Formula & Case & Method & Remark & r(Mo···F) of the scissile bond in the transition structure [Å] & TS imaginary mode frequency with a frozen slab (absolute value) [cm⁻¹] & net charge on the adsorbate at the saddle point (Bader partitioning) [e] & Zero-point energy correction to the forward activation energy [eV] \\
\hline
MoF$_{5}$* → MoF$_{4}$* + F* on I-precovered, Si-terminated tetragonal MoSi$_{2}$(112) (5.6 I/nm²) & in-plane cell area 1.24 nm² & rev-vdW-DF2 & the surface itself rearranges; the layer rearranges into a higher form than its reference, and a lower one may exist; the search may have missed a lower arrangement of the layer; further bonds break past the saddle & 2.52 & 114 & -1.98 & 0.00 \\